* Cd4SSe2Te (R3m), neutral fluorine interstitial, simulation box of 48 atoms: MS0 calculated widest gap near the Fermi level 0.552 eV, calculated gap between filled and empty levels 0.000 eV
* (110)-oriented Ni2AgCuIn8 surface (P422), 4.6 Å slab: HISS (remark: doubtful: it includes the strain energy of another functional's geometry) surface energy 0.69 J/m²
* PdAg2F5 (P-1): PBEsol+DMFT largest lasting moment of a d shell in the paramagnet 1.666 μB, largest instantaneous moment of a d shell 1.756 μB
* (101)-oriented Hf3Ru2Pd surface (P4/mmm), 12.1 Å slab: HSE06 density of states within about 0.2 eV of the Fermi level 0.471 states/eV per atom
* Mo2Zn (P-3m1), (10-10) surface, 7.7 Å film: HSE06 density of states within about 0.2 eV of the Fermi level 0.637 states/eV per atom
* (110)-oriented Hf3Te surface (I-4), 7.9 Å slab: PET-OMat-S (machine-learned potential) surface energy 0.96 J/m²
* Cs3As (P63cm): r2SCAN calculated widest gap near the Fermi level 0.320 eV, calculated gap between filled and empty levels 0.320 eV
* Mg2AgF5 (Cmcm), neutral fluorine vacancy (site 3 of 3), simulation box of 48 atoms: r2SCAN net spin moment of the cell 1 μB, largest spin moment on one atom 0.099 μB
* U2CrN3 (Immm), (010) surface, 3.7 Å film: LDA net magnetic moment 1.05 μB per atom
* (101)-oriented LiYS2 surface (I41/amd), 9.7 Å slab: LDA calculated band gap 2.36 eV
* ZrNiGa (P-62m), hafnium at the zirconium position, substituted fraction x = 1/9: PBEsol density of states within about 0.4 eV of the Fermi level 0.492 states/eV per atom
* LiMg2InSe4 (Ama2): r2SCAN hole mass (harmonic mean over directions) 0.595 m_e, median energy of the optical transitions 6.260 eV
* CsClF2 (C2/m), neutral chlorine vacancy, simulation box of 32 atoms: r2SCAN net spin moment of the cell 1 μB, largest spin moment on one atom 0.294 μB
* Ti3TaCo8 (P-4m2), iron at the cobalt position (site 1 of 2), 6.25% Fe-doped: PBEsol (remark: doubtful) net spin moment of the cell 3.119 μB
* Ta3Ni (Pm-3n), hafnium at the tantalum position, substituted fraction x = 1/24: rVV10 density of states within about 0.4 eV of the Fermi level 0.965 states/eV per atom
* (001)-oriented rock-salt YS surface (Fm-3m), 10.9 Å slab: PBEsol work function 2.49 eV